- trigonal Mg6Ir2Rh [P-3m1]: PET-OMAD-S (machine-learned potential) lowest optical-branch frequency at the BZ center (negative for an imaginary mode) 65.18 cm-1
- monoclinic Hf2SnBiSb2 [Cm]: BEEF-vdW enthalpy of formation -0.19 eV per atom
- hexagonal ZnNi2Cu3 [P6/mmm], keeping the MgNi2Cu3 lattice: DFT-r2SCAN near-Fermi-level density of states (DOS, window half-width ≈ 0.2 eV) 0.485 states/eV per atom, maximum spin magnetic moment on a single atom 0.000 Bohr magnetons
- SrMg4AsP7 [P1]: PET-OMAD-S (machine-learned potential) atomic volume 19.7 Å³/atom
- Ca3In2As4 [C2/m]: PET-OMat-S (machine-learned potential) bulk modulus K 34 GPa
- hexagonal MgSn [P-6m2], keeping the InSn lattice: PBEsol+SOC (remark: doubtful) mean carrier speed at the Fermi energy 11.94 10⁵ m/s
- cubic CaMnCr4Se8 [F-43m], +1% uniaxial deformation along [111], cell otherwise fixed: HISS calculated energy band gap 1.59 eV
- cubic KBaP [F-43m]: SCAN calculated energy band gap 1.48 eV